{"formula": "titanium orthosilicate", "sg": "P63mc", "xc": "DFT-r2SCAN", "volumetric mass density [g/cm³]": 1.89, "energy relative to competing phases [meV/atom]": 84, "cohesive energy (E_coh) [eV per atom]": 6.54}
{"formula": "sodium magnesium hydride", "sg": "Pm-3m", "xc": "DFT-r2SCAN", "volumetric mass density [g/cm³]": 1.49, "energy relative to competing phases [meV/atom]": 18, "cohesive energy (E_coh) [eV per atom]": 2.24}
{"formula": "lead iodide", "sg": "P63/mmc", "xc": "r²SCAN+rVV10", "volumetric mass density [g/cm³]": 6.11, "energy relative to competing phases [meV/atom]": 81, "cohesive energy (E_coh) [eV per atom]": 2.65, "measured": "PbI2 (P-3m1): density = 6.2 g/cm³ (300 K), cohesive energy = 139.7 kcal/mol"}
{"formula": "LiOH·H2O", "sg": "Cmc21", "xc": "r²SCAN+D4", "volumetric mass density [g/cm³]": 1.56, "measured": "LiOH(H2O) (monoclinic, C2/m): density = 1510 kg/m³ (298 K)"}
{"formula": "Fe1 Mn1 Rb1 S3", "sg": "C2/m", "xc": "r²SCAN+rVV10", "volumetric mass density [g/cm³]": 3.39, "cohesive energy (E_coh) [eV per atom]": 4.11}
{"formula": "Br1 Cl1 Co1", "sg": "I212121", "xc": "r²SCAN+U+rVV10", "volumetric mass density [g/cm³]": 3.62, "energy relative to competing phases [meV/atom]": 62}
{"formula": "Bi8 Te9", "sg": "R-3m", "xc": "DFT-PBE", "volumetric mass density [g/cm³]": 7.56, "energy relative to competing phases [meV/atom]": 3, "cohesive energy (E_coh) [eV per atom]": 2.68, "electronic density of states at the Fermi level N(EF) [per eV per atom]": 0.03}
{"formula": "CsGaS2-mC16", "xc": "vdW-DF3-opt2", "volumetric mass density [g/cm³]": 3.69, "energy relative to competing phases [meV/atom]": -46}